Calculated properties

Within r2SCANh, orthorhombic Sr4Hf3O10 (Cmce) is found to have a calculated energy band gap of 5.31 eV.

cristobalite silicon dioxide (P41212) was studied in r2SCAN0, where its calculated energy band gap equals 8.65 eV. In experiments on SiO2 (amorphous, fused silica), the band gap is 9.0 eV (298 K).